We ran DFT-r2SCAN on ScWN3 (R3c) and found that its minimum tungsten–nitrogen bond distance d_min is 1.87 angstrom and its minimum scandium–nitrogen bond distance d_min is 2.19 angstrom. When LaMg3P3 (P6_3/mmc) is calculated with DFT-r2SCAN, the minimum magnesium–phosphorus bond distance d_min is 2.46 angstrom and the minimum lanthanum–phosphorus bond distance d_min is 3.02 angstrom. When AgCuO2 (C2/m) is calculated with DFT-r2SCAN, the minimum copper–oxygen bond distance d_min is 1.85 angstrom and the minimum silver–oxygen bond distance d_min is 2.15 angstrom. We ran r2SCAN+U on MnPO4·H2O (C2/c) and found that its minimum hydrogen–oxygen bond distance d_min is 0.99 angstrom, its minimum phosphorus–oxygen bond distance d_min is 1.53 angstrom and its minimum manganese–oxygen bond distance d_min is 1.90 angstrom. When RbHo2Cu3S5 (Cmcm) is calculated with DFT-r2SCAN, the minimum copper–sulfur bond distance d_min is 2.28 angstrom, the minimum holmium–sulfur bond distance d_min is 2.65 angstrom and the minimum rubidium–sulfur bond distance d_min is 3.30 angstrom. When Ca4OCl6 (P6_3mc) is calculated with DFT-r2SCAN, the minimum calcium–oxygen bond distance d_min is 2.20 angstrom and the minimum calcium–chlorine bond distance d_min is 2.80 angstrom. We ran r2SCAN+rVV10 on laitakarite (Bi4Se3) and found that its minimum bismuth–selenium bond distance d_min is 2.89 angstrom and its nearest-neighbour Bi–Bi distance is 3.00 angstrom. When Sr6Ti3MoO14 (Pmm2) is calculated with r2SCAN+U, the minimum molybdenum–oxygen bond distance d_min is 1.95 angstrom, the minimum titanium–oxygen bond distance d_min is 1.95 angstrom and the minimum strontium–oxygen bond distance d_min is 2.44 angstrom. When SrPtO3 (Cmcm) is calculated with DFT-r2SCAN, the minimum platinum–oxygen bond distance d_min is 2.03 angstrom and the minimum strontium–oxygen bond distance d_min is 2.44 angstrom. We ran DFT-r2SCAN on La2Bi4O9 (C2) and found that its minimum bismuth–oxygen bond distance d_min is 2.10 angstrom and its minimum lanthanum–oxygen bond distance d_min is 2.45 angstrom. When defect chalcopyrite CdGa2Se4 (I-4) is calculated with r2SCAN+rVV10, the minimum gallium–selenium bond distance d_min is 2.41 angstrom and the minimum cadmium–selenium bond distance d_min is 2.64 angstrom. When Cu2InBSe4 (I-4) is calculated with DFT-r2SCAN, the minimum boron–selenium bond distance d_min is 2.09 angstrom, the minimum copper–selenium bond distance d_min is 2.40 angstrom and the minimum indium–selenium bond distance d_min is 2.59 angstrom. We ran r2SCAN+rVV10 on Hg2CdTe2S (Cmc2_1) and found that its minimum cadmium–sulfur bond distance d_min is 2.53 angstrom, its minimum mercury–sulfur bond distance d_min is 2.58 angstrom and its minimum mercury–tellurium bond distance d_min is 2.81 angstrom. When CsPbPO4 (Pnma) is calculated with DFT-r2SCAN, the minimum phosphorus–oxygen bond distance d_min is 1.53 angstrom, the minimum lead–oxygen bond distance d_min is 2.34 angstrom and the minimum cesium–oxygen bond distance d_min is 2.98 angstrom. When α-LiGaO2 is calculated with DFT-r2SCAN, the minimum gallium–oxygen bond distance d_min is 2.00 angstrom and the minimum lithium–oxygen bond distance d_min is 2.14 angstrom. When Sr3V2H2O5 (Immm) is calculated with DFT-r2SCAN, the minimum vanadium–hydrogen bond distance d_min is 1.83 angstrom, the minimum vanadium–oxygen bond distance d_min is 1.95 angstrom and the minimum strontium–oxygen bond distance d_min is 2.49 angstrom.